Computed values

CuTe [P21/c]; r2SCAN+rVV10; incompressibility: 57 GPa
Zr-Pd-Zn-In compound Zr₂Pd₃ZnIn₂ [R3m]; r2SCAN meta-GGA; incompressibility: 138 GPa